DFT results

Ga$_2$Pd$_4$LaCa (P-6m2, hexagonal) | GGA-PBEsol | formation enthalpy: -0.8 eV atom⁻¹
InTiHf$_2$N (P4/mmm, tetragonal), tungsten incorporated on the titanium sublattice, on 1 of 6 sublattice sites | PET-OMAD-S (machine-learned potential) | substitution energy: 1.5 eV
Cu$_2$I$_3$ (Cc, monoclinic) | GGA-PBEsol | density of states within about 0.4 eV of the Fermi energy: 0.778 states/eV per atom
Nb$_4$TaHfN$_6$ (P-6m2, hexagonal), carbon incorporated on the nitrogen sublattice (next to 3 Nb and 3 Ta), on 1 of 24 sublattice sites | MS-B86bl | density of states within about 0.4 eV of the Fermi energy: 0.261 states/eV per atom
Mn$_2$CdBr$_6$ (C2/m, monoclinic), atomically thin sheet, number of layers: 2 | r2SCAN+rVV10 | largest atomic spin magnetic moment: 4.520 Bohr magnetons
Ga$_2$AgLa$_2$ (C2/m, monoclinic), neutral lanthanum vacancy (11-fold site), vs. pure elements, 30 atoms/cell | HSE (remark: doubtful: it includes the strain energy of another functional's geometry) | formation enthalpy: 3.2 eV
HgCd$_2$Se$_2$Te (Cm, monoclinic), (0 1 0) slab, 6.6 Å slab | HSE | calculated electronic band gap: 2.0 eV
GaIn$_3$MgBa (P3m1, trigonal) | MACE-MPA-0 (machine-learned potential) | formation enthalpy: -0.3 eV atom⁻¹